Calculated properties

CrWMo2Pt8 (I4/mmm)
functional: DFT-LDA
remark: doubtful: it includes the strain energy of another functional's geometry
ΔE_mix vs. P4/mmm WMoPt4 and P4/mmm CrMoPt4: -0.042 meV atom⁻¹